First-principles data

NaBO2 (space group R-3c) was studied in r2SCAN (remark: without LO-TO splitting), where its highest optical phonon frequency at Γ equals 1582 cm^-1.
Be(N3)Cl (space group Pnma) was studied in r2SCAN+rVV10 (remark: without LO-TO splitting), where its highest optical phonon frequency at Γ equals 2371 cm^-1.
Within r2SCAN+rVV10, BaLiP (space group No. 194) (remark: without LO-TO splitting) is found to have a highest optical phonon frequency at Γ of 356 cm^-1.
Within r2SCAN+rVV10, BaZr(PO4)2 (space group P-3m1) (remark: without LO-TO splitting) is found to have a highest optical phonon frequency at Γ of 1208 cm^-1.